Computed values

| compound | system | method | remark | G(top) − G(bottom) at 25 °C for the two points that set the ωB97M-V barrier [kJ/mol] |
|---|---|---|---|---|
| cleavage of the Si–O bond by aqueous H<sub>2</sub>F<sub>3</sub>⁻ in the Si(OSiH<sub>3</sub>)(OH)<sub>2</sub>-OH cluster model of SiO<sub>2</sub> | with 3 extra explicit water molecules and 1 M etchant, via an associative route | B3LYP-D4/C-PCM | this method missed its lab check | 56.8 |
| Si–Si bond scission by HF<sub>2</sub>⁻ in water for the silicon model cluster Si(SiH<sub>3</sub>)(OH)<sub>2</sub>–SiH<sub>3</sub> | cluster-continuum, 1 added explicit waters, etchant at 1 M, addition–elimination via an adduct | B3LYP-D4/C-PCM | this method missed its lab check; with so few waters the barrier may be far off | 74.9 |
| aqueous Si-Si bond oxidation by H<sub>2</sub>O<sub>2</sub> with added HCl in the Si(SiH<sub>3</sub>)<sub>3</sub>-SiH<sub>3</sub> cluster used to model silicon | one-step oxidation mechanism, with 3 additional explicit waters, etchant as a preformed complex at 1 M | B3LYP-D4/C-PCM | this method missed its lab check | 124.8 |
| breaking of the Si–O bond in the SiO<sub>2</sub> model compound Si(OSiH<sub>3</sub>)(OH)<sub>2</sub>-OH by HF combined with HCl under aqueous conditions | 3 more waters included explicitly, 1 mol dm⁻³ etchant with its components already associated, proceeds associatively | B3LYP-D4/C-PCM | this method missed its lab check | 64.3 |
| Si–O bond cleavage in Si(OH)<sub>2</sub>F-OSiH<sub>3</sub> (a cluster model of SiO<sub>2</sub>) by F⁻ in aqueous solution | no added explicit waters, c(etchant) = 1 mol dm⁻³, via an associative pathway | B3LYP-D4/C-PCM | this method missed its lab check; with so few waters the barrier may be far off | 68.5 |
| cleavage of the In–O bond by aqueous OH⁻ in the In(OH)<sub>2</sub>(H<sub>2</sub>O)-OIn(OH)<sub>2</sub>(H<sub>2</sub>O) cluster model of In<sub>2</sub>O<sub>3</sub> | 3 more waters included explicitly, 1 mol dm⁻³ etchant, proceeds by hydrolysis | B3LYP-D4/C-PCM | this method missed its lab check; the metal has fewer neighbors than in many solids, so may react far more easily than its film; the metal may hold too few waters; ωB97M-V's barriers on metals are below measured ones; forms with a further bridge, which can be much lower, were left out | 23.6 |
| the aqueous cleavage of the Ge-O bond of Ge(OH)-OGeOH (a cluster model of GeO) by H2O2 (keeping its O-O bond) | 3 further explicit waters, etchant at 1 mol/L, associative path | B3LYP-D4/C-PCM | this method missed its lab check | 35.7 |
| aqueous-phase reaction of Si(OH)<sub>3</sub>-OH with F⁻ that breaks the Si–O bond | no added explicit waters, c(etchant) = 1 mol dm⁻³, via an associative pathway | B3LYP-D4/C-PCM | this method missed its lab check; with so few waters the barrier may be far off | 55.5 |